With DFT-PBEsol, we obtain for tetragonal MgLuNS (P4/mmm) (remark: doubtful: the k-mesh, or the interpolation on it, may be too coarse) a mean electronic relative permittivity of 8.976. Calculations on HfZrSn2Te8 (I-4m2) with DFT-HSE06 yield a computed band gap of 0.00 eV. Calculations on trigonal ordered ZnS0.8Te0.2 (P3m1) with optB88-vdW (remark: doubtful: it includes the strain energy of another functional's geometry) yield a formation energy of -0.80 eV per atom. Calculations on orthorhombic HfSiC2 (Pmc2_1) with AM05 yield a volume of 12.6 Å³ per atom. With DFT-PBEsol, we obtain for monoclinic K2RbSc3Te6 (Cm) a formation energy of -1.24 eV per atom. With rSCAN, we obtain for VTa4NbC6 (P3m1) a formation energy of -0.70 eV per atom. Calculations on MgCdTe2 (Pmc21) with DFT-HSE06 yield a volume of 34.5 Å³ per atom. Calculations on MoTlOCl4 (C2) (-0.75% biaxial strain in the (100) plane) with r2SCAN+rVV10 yield a computed band gap of 0.70 eV. With DFT-HSE06, we obtain for CuAlCl4 (I-4) a highest zone-centre vibration of the computed cell of 503.7 cm⁻¹. With DFT-HSE06, we obtain for In4As3Sb (Pmm2) a volume of 30.1 Å³ per atom. Calculations on PdNiP (P-62m) (on the lattice of PdNiAs) with optPBE-vdW yield a density of states within about 0.2 eV of the Fermi level of 0.712 states/eV per atom. Calculations on tetragonal AlAsO4 (I4_1/amd) with DFT-HSE06 yield a mean electron effective mass of 0.35 electron masses.